With PET-MAD (a learned potential), we obtain for chemisorbed oxygen on Ir/Pd(111) capped with one monolayer of Pd (-3% strain) an O adatom adsorption energy (1/4 ML) of -2.21 eV, an incremental adsorption energy of O from 1/4 to 1/2 ML coverage of -1.34 eV, a differential O adsorption energy from 1/2 to 1 ML of 0.173 eV and an out-of-plane O vibration frequency at 1/4 monolayer of 497 1/cm.
Calculations on oxygen on Pt(111) at -3% strain with r2SCAN (our DFT code, four layers) yield an O adatom adsorption energy (1/4 ML) of -0.906 eV, an incremental adsorption energy of O from 1/4 to 1/2 ML coverage of -0.618 eV, a work function shift at 1/4 ML coverage of 0.08 eV and an out-of-plane O vibration frequency at 1/4 monolayer of 496 1/cm.
With the mean of r2SCAN and BEEF-vdW, we obtain for oxygen on Ni(111) at -2.5% strain an O adatom adsorption energy (1/4 ML) of -2.25 eV, an incremental adsorption energy of O from 1/4 to 1/2 ML coverage of -1.09 eV, a differential O adsorption energy from 1/2 to 1 ML of 0.585 eV, a work function shift at 1/4 ML coverage of 0.94 eV, an out-of-plane O vibration frequency at 1/4 monolayer of 529 1/cm and an energy change on swapping the surface and subsurface layers under oxygen of 0.00 eV per atom.
Calculations on a +3%-strained beryllium (0001) surface with adsorbed O atoms with r2SCAN (VASP) yield an O adatom adsorption energy (1/4 ML) of -4.13 eV, an incremental adsorption energy of O from 1/4 to 1/2 ML coverage of -4.32 eV and a differential O adsorption energy from 1/2 to 1 ML of -3.51 eV.
With PET-MAD (a learned potential), we obtain for O* on Hf_ML/Ir/Hf(0001) an O adatom adsorption energy (1/4 ML) of -7.89 eV, an incremental adsorption energy of O from 1/4 to 1/2 ML coverage of -7.10 eV, a differential O adsorption energy from 1/2 to 1 ML of -6.88 eV and an out-of-plane O vibration frequency at 1/4 monolayer of 444 1/cm.
Calculations on an O adlayer on a monolayer Co film on Cu(111) under an imposed strain of +3% with PET-MAD (a learned potential) yield an O adatom adsorption energy (1/4 ML) of -4.95 eV, an incremental adsorption energy of O from 1/4 to 1/2 ML coverage of -4.17 eV, a differential O adsorption energy from 1/2 to 1 ML of -3.23 eV and an out-of-plane O vibration frequency at 1/4 monolayer of 486 1/cm.
With HSE06 (our DFT code), we obtain for chemisorbed oxygen on Ir/Al(111) capped with one monolayer of Al (-2.5% strain) an O adatom adsorption energy (1/4 ML) of -4.55 eV, an incremental adsorption energy of O from 1/4 to 1/2 ML coverage of -4.71 eV, a differential O adsorption energy from 1/2 to 1 ML of -5.23 eV and a work function shift at 1/4 ML coverage of 0.51 eV.
Calculations on a +5%-strained tantalum (110) surface with adsorbed O atoms with BEEF-vdW (Quantum ESPRESSO, free layers: 2, layers: 4, spin orbit: False) yield an O adatom adsorption energy (1/4 ML) of -5.19 eV and a work function shift at 1/4 ML coverage of -0.23 eV.
Calculations on oxygen on a monolayer of Re on Ru on Re(0001) at +1% strain with PET-MAD (a learned potential) yield an O adatom adsorption energy (1/4 ML) of -4.66 eV, an incremental adsorption energy of O from 1/4 to 1/2 ML coverage of -4.62 eV, a differential O adsorption energy from 1/2 to 1 ML of -3.89 eV and an out-of-plane O vibration frequency at 1/4 monolayer of 528 1/cm.
With r2SCAN (our DFT code), we obtain for oxygen on Co(0001) at +3% strain an O adatom adsorption energy (1/4 ML) of -2.94 eV, an incremental adsorption energy of O from 1/4 to 1/2 ML coverage of -2.28 eV, a differential O adsorption energy from 1/2 to 1 ML of -1.45 eV and an out-of-plane O vibration frequency at 1/4 monolayer of 460 1/cm.
Calculations on O-covered Sc(0001) with r2SCAN (our DFT code, free layers: 2, k points: 12, layers: 4) yield an O adatom adsorption energy (1/4 ML) of -6.84 eV, an incremental adsorption energy of O from 1/4 to 1/2 ML coverage of -6.78 eV, a differential O adsorption energy from 1/2 to 1 ML of -6.71 eV and a work function shift at 1/4 ML coverage of -0.04 eV.
With PET-MAD (a learned potential), we obtain for O* on the Ir monolayer of Ir/Os/Re(0001) with -5% applied strain an O adatom adsorption energy (1/4 ML) of -2.25 eV, an incremental adsorption energy of O from 1/4 to 1/2 ML coverage of -1.87 eV, a differential O adsorption energy from 1/2 to 1 ML of -0.106 eV and an out-of-plane O vibration frequency at 1/4 monolayer of 536 1/cm.
With the mean of r2SCAN and BEEF-vdW, we obtain for O* on +4%-strained Pb/Pb/Tl(0001) (remark: the structure didn't stay intact) an O adatom adsorption energy (1/4 ML) of -1.50 eV, an incremental adsorption energy of O from 1/4 to 1/2 ML coverage of -1.69 eV, a differential O adsorption energy from 1/2 to 1 ML of -1.74 eV, a work function shift at 1/4 ML coverage of 0.13 eV and an energy change on swapping the surface and subsurface layers under oxygen of 0.00 eV per atom.
Calculations on O-covered Pd(111) with HSE06 (our DFT code, free layers: 2, k points: 12, layers: 4) yield an O adatom adsorption energy (1/4 ML) of -1.34 eV, an incremental adsorption energy of O from 1/4 to 1/2 ML coverage of -0.471 eV, a differential O adsorption energy from 1/2 to 1 ML of 1.30 eV and a work function shift at 1/4 ML coverage of 0.66 eV.
With HSE06 (our DFT code), we obtain for a +2%-strained ruthenium (0001) surface with adsorbed O atoms an O adatom adsorption energy (1/4 ML) of -2.90 eV and a work function shift at 1/4 ML coverage of 0.38 eV.
With r2SCAN (our DFT code), we obtain for an O adlayer on a monolayer V film on Rh(111) under an imposed strain of +1.5% an O adatom adsorption energy (1/4 ML) of -6.20 eV, an incremental adsorption energy of O from 1/4 to 1/2 ML coverage of -5.27 eV, a differential O adsorption energy from 1/2 to 1 ML of -4.21 eV and an out-of-plane O vibration frequency at 1/4 monolayer of 527 1/cm.
With the mean of r2SCAN and BEEF-vdW, we obtain for chemisorbed oxygen on Cu/Ni(111) capped with one monolayer of Ni (+2% strain) an O adatom adsorption energy (1/4 ML) of -2.70 eV, an incremental adsorption energy of O from 1/4 to 1/2 ML coverage of -1.66 eV, a differential O adsorption energy from 1/2 to 1 ML of -0.089 eV, a work function shift at 1/4 ML coverage of 0.77 eV, an out-of-plane O vibration frequency at 1/4 monolayer of 497 1/cm and an energy change on swapping the surface and subsurface layers under oxygen of 0.39 eV per atom.
With RPA (GPAW), we obtain for an O adlayer on a monolayer Mo film on Pd(111) under an imposed strain of +1.5% an O adatom adsorption energy (1/4 ML) of -4.17 eV, an incremental adsorption energy of O from 1/4 to 1/2 ML coverage of -4.33 eV and a differential O adsorption energy from 1/2 to 1 ML of -3.94 eV.
With PET-MAD (a learned potential), we obtain for chemisorbed oxygen on Zn/Ni(111) capped with one monolayer of Ni (+5% strain) an O adatom adsorption energy (1/4 ML) of -3.73 eV, an incremental adsorption energy of O from 1/4 to 1/2 ML coverage of -2.82 eV, a differential O adsorption energy from 1/2 to 1 ML of -1.21 eV and an out-of-plane O vibration frequency at 1/4 monolayer of 507 1/cm.
With HSE06 (our DFT code), we obtain for a +5%-strained tungsten (110) surface with adsorbed O atoms an O adatom adsorption energy (1/4 ML) of -4.20 eV and a work function shift at 1/4 ML coverage of -0.05 eV.
With r2SCAN (VASP, free layers: 2, k points: 12, layers: 4, spin orbit: False), we obtain for O* on +6%-strained Ir/Ir/Ni(111) an O adatom adsorption energy (1/4 ML) of -1.71 eV, an incremental adsorption energy of O from 1/4 to 1/2 ML coverage of -1.27 eV, a work function shift at 1/4 ML coverage of 0.41 eV and an out-of-plane O vibration frequency at 1/4 monolayer of 543 1/cm.
Calculations on O_ads on Cu(111) covered with one monolayer of V with r2SCAN (VASP) yield an O adatom adsorption energy (1/4 ML) of -4.98 eV, an incremental adsorption energy of O from 1/4 to 1/2 ML coverage of -4.76 eV, a differential O adsorption energy from 1/2 to 1 ML of -3.41 eV and an out-of-plane O vibration frequency at 1/4 monolayer of 537 1/cm.
Calculations on the monolayer Pt/Mo(110) surface with adsorbed oxygen with PET-MAD (a learned potential) yield an O adatom adsorption energy (1/4 ML) of -1.45 eV, an incremental adsorption energy of O from 1/4 to 1/2 ML coverage of -0.876 eV, a differential O adsorption energy from 1/2 to 1 ML of -0.187 eV and an out-of-plane O vibration frequency at 1/4 monolayer of 399 1/cm.
With the mean of r2SCAN and BEEF-vdW, we obtain for an O adlayer on a monolayer Tc film on W(110) under an imposed strain of +3% an O adatom adsorption energy (1/4 ML) of -3.71 eV, an incremental adsorption energy of O from 1/4 to 1/2 ML coverage of -3.39 eV, a differential O adsorption energy from 1/2 to 1 ML of -2.86 eV, an out-of-plane O vibration frequency at 1/4 monolayer of 445 1/cm and an energy change on swapping the surface and subsurface layers under oxygen of 0.10 eV per atom.